First-principles data

- zincite (zinc oxide), silver-lithium pair (Ag_Zn–Li_Zn), charge -1, spin 1/2, about Cs symmetry, nucleus: Zn with 4 O at 1.92 to 1.98 Å, 3.21 Å from the atom with the most spin, mean of 2 alike: DFT-HSE06 zinc-67 nuclear quadrupole coupling constant (NQCC) -6.59 MHz, ηQ 0.83, local spin population from Voronoi analysis 0.000 electrons, net s-electron spin within the atom's projector augmented-wave sphere -0.002 electrons, spin-up minus spin-down p occupation in the atom's PAW sphere -0.002 electrons, integrated d spin density inside the atomic PAW sphere 0.005 electrons
- wurtzite AlN [P63mc], Li on Al's site next to Zn on Al's site, charge -1, spin 1, about Cs symmetry, nucleus: Zn with 4 N at 1.98 to 2.04 Å, part of the defect, 3.16 Å from the atom with the most spin: DD-PBE0 on HSE06 geometries zinc-67 nuclear quadrupole coupling constant (NQCC) 13.2 MHz, local spin population from Voronoi analysis 0.018 electrons